Compound; Case; Method; Remark; Reaction energy for separately adsorbed reactants and products [eV]
reaction Rh(CO)* → Rh* + CO* on Si-terminated MnP-type RhSi(011) (axes b < a < c) precovered with 15.2 Si per nm²; slab cell with a surface area of 1.58 nm²; optB88-vdW//rev-vdW-DF2; "this method puts whole depositions too far uphill; the surface itself rearranges"; 0.97
dissociation of adsorbed CH3CHCH2 into adsorbed CH2CHCH2 and H on AlCl-precovered Al/Co-terminated CoAl(110) (6.6 AlCl/nm²); slab cell with a surface area of 0.91 nm²; rev-vdW-DF2; "not checked against measurements; an adsorbed state may be short-lived"; 0.45